DFT results

Calculations on S→Al substitution (S in place of Al) at the Σ3 (112)[1-10] symmetric tilt GB in CsCl-structure NiAl (solute coverage of one atom per 0.80 nm²) with RPBE (remark: not checked against measurements) yield an energy change on moving the solute from a substitutional site in bulk NiAl to the most stable segregation site of -0.69 eV.
With RPBE, we obtain for the Si_Ni substitutional defect at the coincidence interface between NiAl(110) and O-terminated SiO2(0001) (α-quartz) (area per solute 1.74 nm², supercell with 15:8 surface cells, rotation angle 30°, in-plane strains in SiO2 of 2.9% and 0.8%) (remark: not checked against measurements; an idealized interface, with no sites tried inside the SiO2; the partner has distorted) an energy change on moving the solute from a substitutional site in bulk NiAl to the most stable segregation site of -3.01 eV.
Calculations on Si substituting for Ni at the coincidence interface of NiAl(110) with Si-terminated 3C-SiC(111) (solute on an Ni site, 1.1 Å from the interface, 1.16 nm²/solute, 10:14 matched surface cells, rotated 10.9°, SiC strained by 1.4%/-0.6%) with r2SCAN (remark: not checked against measurements; an idealized interface, with no sites tried inside the SiC) yield a segregation energy relative to a substitutional site in bulk NiAl (negative = favorable segregation) of -0.88 eV.
Calculations on Cl substituting for Al at the metastable form of the coincidence interface of NiAl(110) with N-terminated wurtzite AlN(000-1) (area per solute 0.93 nm², supercell with 8:11 surface cells, rotation angle 12.4°, in-plane strains in AlN of 3.7% and -2.7%) with r2SCAN (remark: not checked against measurements; an idealized interface, with no sites tried inside the AlN; the clean interface may be only metastable; the solute relaxes over 1 Å off that site) yield an energy change on moving the solute from a substitutional site in bulk NiAl to the most stable segregation site of -2.84 eV.